Crystal	Symmetry	Method	Result
TaTi5	P6/mmm	optB88-vdW	average DOS within approximately ±0.2 eV of the Fermi level 1.204 states/eV per atom
Mo3Co2Ni	P-6m2	vdW-DF-C09	average DOS within approximately ±0.2 eV of the Fermi level 1.144 states/eV per atom; spin polarization near the Fermi level -2.92 %; largest local magnetic moment (spin contribution) 0.316 μB
AsBi2NZn6	Fm-3m	GGA-PBEsol	average DOS within approximately ±0.2 eV of the Fermi level 0.449 states/eV per atom
Ni3PdSn3	Cm	DFT-LDA	average DOS within approximately ±0.2 eV of the Fermi level 0.607 states/eV per atom
La4GeAsSe2	P2/m	vdW-DF-C09	average DOS within approximately ±0.2 eV of the Fermi level 0.294 states/eV per atom
TaW7	Cmmm	GAM	average DOS within approximately ±0.2 eV of the Fermi level 0.320 states/eV per atom; relative energy E_rel (reference: Immm structure) 1.72 meV per atom
MnNi6Sn	P4/mmm	r2SCAN meta-GGA	average DOS within approximately ±0.2 eV of the Fermi level 0.606 states/eV per atom; spin polarization near the Fermi level -34.56 %; largest local magnetic moment (spin contribution) 3.645 μB
AlCoNi	I4mm	revTPSS	average DOS within approximately ±0.2 eV of the Fermi level 1.236 states/eV per atom; Fermi-surface average of vF 2.049 10⁵ m/s; spin polarization near the Fermi level -64.00 %; largest local magnetic moment (spin contribution) 1.104 μB